Simulation summary

| compound | space group | case | theory | relative change in the (10$\bar{1}$0) interplanar spacing [%] |
|---|---|---|---|---|
| Rb2KAg3Sb2 | R-3m, No. 166 | +1% biaxial strain in the (10-10) plane | r2SCAN meta-GGA | -1.103 |
| rhombohedral Nb$_{3}$TiCN$_{3}$ | R3m | -1.5% isotropic strain within the (10$\bar{1}$0) plane | r2SCAN meta-GGA | 1.155 |
| rhombohedral Ga$_{4}$In$_{3}$Sb$_{3}$As$_{4}$ | R3m | -1% isotropic strain within the (10$\bar{1}$0) plane | r2SCAN meta-GGA | 0.690 |
| rhombohedral Al$_{2}$NiRu$_{4}$W | R$\bar{3}$m | -1.2% isotropic strain within the (10$\bar{1}$0) plane | r2SCAN meta-GGA | 0.956 |
| rhombohedral B$_{5}$PAs$_{3}$Sb | R3m | +1% isotropic strain within the (10$\bar{1}$0) plane | HSE06 hybrid DFT | -0.294 |
| rhombohedral Hf$_{2}$Cr$_{2}$C$_{3}$ | R3m | +1% isotropic strain within the (10$\bar{1}$0) plane | r2SCAN meta-GGA | -0.807 |
| rhombohedral Cd$_{3}$Mg$_{2}$Se$_{3}$Te$_{2}$ | R3m | -1.5% isotropic strain within the (10$\bar{1}$0) plane | r2SCAN meta-GGA | 1.559 |
| rhombohedral Cu$_{3}$Mg$_{2}$SbO$_{6}$ | R$\bar{3}$c | -1.6% isotropic strain within the (10$\bar{1}$0) plane | r2SCAN meta-GGA | 1.253 |
| rhombohedral GeBi$_{2}$Te$_{4}$ | R$\bar{3}$m | +1% isotropic strain within the (10$\bar{1}$0) plane | r²SCAN+rVV10 | -0.554 |
| rhombohedral GaIn$_{3}$AsSb$_{3}$ | R3m | -1.6% isotropic strain within the (10$\bar{1}$0) plane | DFT (PBEsol) | 1.314 |
| rhombohedral Cd$_{3}$HgSe$_{2}$Te$_{2}$ | R3m | -2% isotropic strain within the (10$\bar{1}$0) plane | HSE06 hybrid DFT | 2.004 |
| rhombohedral Zn$_{2}$Hg$_{3}$Mg$_{2}$Te$_{7}$ | R3m | -0.75% isotropic strain within the (10$\bar{1}$0) plane | r2SCAN meta-GGA | 0.709 |